compound, method, remark, result
O vacancy trapping two H in amorphous InGaZnO4 prepared by cooling at 270 K/ps, DFT-HSE06, a learned potential made the glass; not checked against measurements; a larger cell would probably lower r2SCAN's barrier at some sites, "standard deviation over sites of the lowest single-hop barrier (charge 0, from two H on metals to H2) 0.23 eV"
"H_i defect in amorphous In-Ga oxide, cation ratio In:Ga = 3:1", DD-PBE0, a learned potential made the glass; not checked against measurements; in r2SCAN it would probably ionise first at some sites, "standard deviation over sites of the lowest single-hop barrier (charge -1, H moves among the metals) 0.34 eV"
"H_i defect in amorphous In-Zn oxide, cation ratio In:Zn = 1:2", HSE06 (relaxed in HSE06), a learned potential made the glass; not checked against measurements, "standard deviation over sites of the lowest single-hop barrier (charge +1, the proton moves to another O) 0.25 eV"
an O vacancy holding two H in amorphous In-Ga oxide (In:Ga = 1:5), HISS, a learned potential made the glass; not checked against measurements, "standard deviation over sites of the lowest single-hop barrier (charge 0, H moves among the metals) 0.40 eV; standard deviation over sites of the lowest single-hop barrier (charge 0, from two H on metals to one H on metal and a hydroxyl) 0.29 eV; standard deviation over sites of the lowest single-hop barrier (charge 0, from two H on metals to H2) 0.32 eV"
"H_i defect in amorphous In-Zn oxide, cation ratio In:Zn = 1:3", DFT-HSE06, a learned potential made the glass; not checked against measurements, "standard deviation over sites of the lowest single-hop barrier (charge +1, the proton moves to another O) 0.24 eV"
an O vacancy in amorphous In-Zn oxide (In:Zn = 5:1), HSE06 (relaxed in HSE06), a learned potential made the glass; not checked against measurements, "standard deviation over sites of the lowest single-hop barrier (charge +2, the vacancy moves) 0.29 eV"
interstitial H in amorphous In-Ga-Zn oxide (In:Ga:Zn = 2:1:3), DFT-HSE06, a learned potential made the glass; not checked against measurements; only 10 of 28 sites gave a value; in r2SCAN it would probably ionise first at some sites; a larger cell would probably lower r2SCAN's barrier at most sites, "standard deviation over sites of the lowest single-hop barrier (charge -1, from H on metal to a hydroxyl) 0.32 eV"
"single hydrogen atom at an oxygen vacancy site in amorphous In-Ga-Zn oxide, cation ratio In:Ga:Zn = 3:1:1", DFT-HSE06, a learned potential made the glass; not checked against measurements; in r2SCAN it would probably ionise first at some sites, "standard deviation over sites of the lowest single-hop barrier (charge +1, from H on metal to a hydroxyl) 0.38 eV; standard deviation over sites of the lowest single-hop barrier (charge +1, H moves among the metals) 0.65 eV"
"O vacancy with one H inside, in amorphous GaZnO (cation ratio Ga:Zn = 1:2)", DFT-HSE06, a learned potential made the glass; not checked against measurements, "standard deviation over sites of the lowest single-hop barrier (charge +1, from H on metal to a hydroxyl) 0.23 eV; standard deviation over sites of the lowest single-hop barrier (charge +1, H moves among the metals) 0.72 eV"
"H_i defect in amorphous In-Zn oxide, cation ratio In:Zn = 1:1", HSE06 (relaxed in HSE06), a learned potential made the glass; not checked against measurements; only 6 of 28 sites gave a value; in r2SCAN it would probably ionise first at some sites; a larger cell would probably lower r2SCAN's barrier at most sites, "standard deviation over sites of the lowest single-hop barrier (charge -1, from H on metal to a hydroxyl) 0.20 eV"
"H_i defect in amorphous In-Zn oxide, cation ratio In:Zn = 1:5", DFT-r2SCAN, a learned potential made the glass; not checked against measurements, "standard deviation over sites of the lowest single-hop barrier (charge +1, the proton moves to another O) 0.20 eV"
interstitial H in amorphous In-Ga-Zn oxide (In:Ga:Zn = 1:4:1), DD-PBE0, a learned potential made the glass; not checked against measurements; in r2SCAN it would probably ionise first at some sites, "standard deviation over sites of the lowest single-hop barrier (charge -1, H moves among the metals) 0.40 eV"